DFT results

r2SCAN+rVV10 shifted to the HSE06 gap predicts that ordered SrI$_{0.5}$Cl$_{1.5}$ [Amm2] has a n (E ∥ a, λ = 589 nm) of 1.73, an index of refraction along b at a wavelength of 589 nm of 1.69 and a n$_{c}$(589 nm) of 1.74. r2SCAN+rVV10 shifted to the HSE06 gap gives CsTl2PbBr5 [Immm] a photon energy hν at the 1 per micron onset of direct absorption of 3.08 eV, a calculated absorption onset relative to the band gap of 0.02 eV, a photon energy hν at the 10 per micron onset of direct absorption of 3.47 eV, an absorption coefficient at 589 nm from direct transitions of 0.00 per μm and an ideal PCE at 0.5 μm absorber thickness (direct transitions only) of 3.7 %. r2SCAN+rVV10 gives Ag$_{7}$SbTe$_{6}$ [R3] a mean atomic volume of 26 A^3/atom. r2SCAN meta-GGA predicts that MnCoB [Pnma] has a B$_{0}$ of 201 GPa. r2SCAN+U gives Li$_{4}$CrSnO$_{6}$ [C2] a calculated smallest direct gap of 0.94 eV and a calculated energy gap including spin-orbit interaction of 0.92 eV. r2SCAN meta-GGA predicts that HfZrTiNi$_{3}$PdAs$_{4}$ [Pm] has a Bader volume averaged over Hf sites of 13.3 Å³, a Bader volume averaged over Zr sites of 13.4 Å³, a Bader volume averaged over Ti sites of 10.4 Å³, a Bader volume averaged over Ni sites of 12.8 Å³, a Bader volume averaged over Pd sites of 18.6 Å³ and a Bader volume averaged over As sites of 20.5 Å³. r2SCAN meta-GGA gives LaTa$_{2}$O$_{6}$ [C2/m] a mean atomic volume of 14 A^3/atom. r2SCAN meta-GGA predicts that BaRh$_{6}$Si$_{4}$ [P$\bar{6}$m2] has an average Bader charge of Ba of 1.17 e, an average Bader charge of Rh of -0.59 e and an average Bader charge of Si of 0.60 e. r2SCAN meta-GGA gives thiospinel Ni$_{2}$CoS$_{4}$ [Fd$\bar{3}$m] a modulus of elasticity in shear of 44.7 GPa, an elastic modulus (E) of 115 GPa, a Poisson ratio of 0.28, a density of 4.71 g cm⁻³, a hydrostatic bulk modulus of 87.9 GPa and an elastic anisotropy index Aᵁ of 0.07. r2SCAN meta-GGA predicts that Zr$_{2}$NiRuBi$_{2}$ [I$\bar{4}$2d] has an energy separation ΔE to the next valence band of 0.10 eV. HSE06 hybrid DFT predicts that CsPaN$_{2}$ [R$\bar{3}$m] has a calculated energy band gap of 2.4 eV. r2SCAN meta-GGA gives ScZr$_{2}$N$_{3}$ [P$\bar{3}$m1] an absorptive part of the interband relative permittivity at 3 eV of 1.5 and an absorptive part of the interband relative permittivity at 5 eV of 5.9. r2SCAN meta-GGA gives Sc$_{2}$Zn$_{3}$Al [P6$_{3}$/mmc] a CIELAB lightness L* of 79, an a* value of -2, a CIELAB b* of 11 and a CIELAB chroma C* of 11. r2SCAN+rVV10 gives Rb2Pr2USe6 [C2/m] (remark: 4f levels left out) an E$_{hull}$ of 23 meV per atom, a density of 5.05 g cm⁻³, a net non-4f magnetic moment of 0.00 μB per formula unit and a DFT+SOC formation energy of -1.856 eV atom⁻¹. r2SCAN+rVV10 gives C10H20CdN10O10 [P-1] an elastic constant C$_{45}$ of -0.6 GPa, an elastic constant C$_{46}$ of -1.2 GPa and an elastic constant C$_{56}$ of 0.5 GPa. r2SCAN meta-GGA gives MgAl$_{4}$S$_{7}$ [Pmn2$_{1}$] a Bader volume averaged over Mg sites of 7.5 Å³, a Bader volume averaged over Al sites of 5.3 Å³ and a Bader volume averaged over S sites of 35.0 Å³.